Calculated properties

Calculations on an O atom (bonded to 2 Zn at 1.90 Å and 1 In at 2.01 Å; 2.5 Å from the defect's centre; 0.3 Å into the amorphous InGaZnO4 from the interface) at an O vacancy (charge 0; 2.4 Å into the amorphous InGaZnO4 from the interface) in a stack of amorphous HfO2/amorphous InGaZnO4 heterostructure with HSE06 ΔSCF (remark: atoms' shifts narrowly missed their lab check; one small model of the interface; includes a wider rearrangement of the stack; atoms move off their sites) yield a ΔBE(O 1s) vs. the interior mean of defect-free amorphous InGaZnO4 of -0.72 eV. Calculations on a surface F atom (bonded to 2 Hf; 3.1 Å below the adsorbate-free surface's top heavy atom) beside intact adsorbed MgCp2 on fluorinated monoclinic HfO2(-111), with 18.3 F per nm² (coverage 0.76 per nm²) with PBEsol ΔSCF on r2SCAN+rVV10 geometries (remark: its lab check passed, but had no case like this; the surface is metastable, as it has a lower form; partly dissociated, with a bond stretched by over 18%; a bond of the surface opens) yield a F 1s binding energy (referenced to the vacuum level of the adsorbate-free surface, calibrated to one measured line) of 693.15 eV.